First-principles data

A sheet of YGaI4 (C2/m, monoclinic) (layer count 3) was studied in HSE, where its ionization potential equals 5.60 eV.

The point defect Br_{I} (2-fold site) in a sheet of ScOI (doped with 12.5% bromine) was studied in HSE (remark: doubtful), where its ionization potential equals 6.39 eV.

Within HSE06+D3, a sheet of O3-NiO2 (layer count 3) is found to have an ionization potential of 9.66 eV.

a (010)-oriented SrSn2Se3 surface (Pmc21, orthorhombic) (thickness t = 11.0 Å) was studied in HISS, where its ionization potential equals 5.41 eV.

Within r²SCAN, a (0001)-oriented 1T-Li2NiO2 surface (thickness t = 14.8 Å) is found to have an ionization potential of 2.91 eV.

Within HISS, a sheet of MoNCl3 (P-1, triclinic) (1L) is found to have an ionization potential of 9.21 eV.

A sheet of HfSn4SSe9 was studied in r2SCAN+rVV10 (remark: doubtful), where its ionization potential equals 6.16 eV.

Within HSE, a (110) film of BaInTaO5 (film thickness ~11 Å, plane indexed on the ordered lattice, Pb replacing the outermost Ba atoms) is found to have an ionization potential of 7.25 eV.

a (010)-oriented Ta2Se3 surface (P21/m, monoclinic) (thickness t = 5.0 Å) was studied in HSE12, where its ionization potential equals 5.04 eV.

Within HSE, a (010)-oriented HgTl2SnI4 surface (C2/m, monoclinic) (thickness t = 9.3 Å) is found to have an ionization potential of 5.90 eV.

Within GGA-PBEsol, a (001)-oriented Ba4GeBr4 surface (C2/m, monoclinic) (thickness t = 10.0 Å) is found to have an ionization potential of 3.05 eV.

a (100)-oriented YSc2N3 surface (P21/m, monoclinic) (thickness t = 16.9 Å) was studied in mTASK, where its ionization potential equals 2.02 eV.

Within EV93, a (100)-oriented arsenopyrite-type FeAsSe surface (thickness t = 10.7 Å) is found to have an ionization potential of 4.45 eV.

A sheet of Zr2VSe6 (R-3, rhombohedral) (1L) was studied in HISS, where its ionization potential equals 6.07 eV.

Within r2SCAN+rVV10, a (001)-oriented CaBi2O4 surface (C2/m, monoclinic) (thickness t = 12.2 Å) is found to have an ionization potential of 5.82 eV.

A sheet of Ge6SnSe8 (R-3, rhombohedral) (layer count 2) was studied in HSE, where its ionization potential equals 5.78 eV.